Computed values

hybrid DFT (HSE06) run on Si2N2O (space group Cmc21), F on O's site, net spin 1 μB at charge 0 and 0 μB at charge -1, in a metastable form at charge -1 (remark: one charge is never the lowest (negative U)) finished: mass-weighted displacement ΔQ between the charge states (0/-1) = 2.59 amu^½ Å, largest displacement of an atom between the charge states (0/-1) = 0.41 Å
r2SCAN on HSE06 geometries run on monoclinic hafnium dioxide, complex formed by Nb substituting for Hf and Zr substituting for Hf, charge 0, spin 1/2, about C1 symmetry, nucleus: O with 1 Nb at 2.00 Å and 2 Hf at 2.07 to 2.13 Å, 2.0 Å from the atom with the most spin (remark: in a test radical the isotropic part was over 25% off the all-electron value) finished: isotropic ¹⁷O hyperfine coupling a = 0.48 MHz, axial ¹⁷O hyperfine coupling b (A∥ = a + 2b) = -3.59 MHz
PBEsol ΔSCF on r2SCAN+rVV10 geometries run on ZrO2(-111) (monoclinic, clean surface), S atom (bonded to 2 H, and to Zr of the surface; donating an H bond to O) of intact adsorbed H2S, adsorption density 0.75 nm⁻² (remark: not checked against measurements; at best metastable, as a reacted form is lower) finished: core-level S 2p3/2 binding-energy shift (relative to S bonded to 2 H in gaseous H2S) = -1.48 eV
HSE06 on r2SCAN+rVV10 geometries run on polar orthorhombic (Pca21) HfO2 with In on 6.25% of the cation sites and compensating vacancies on 1.56% of the O sites, (111) film at +2% biaxial strain, one quasi-random Hf30In2O63 cell, uniform polarization reversal with the polar and spacer layers swapping roles (remark: another path to the same state is lower) finished: computed band gap (at the transition state) = 5.0 eV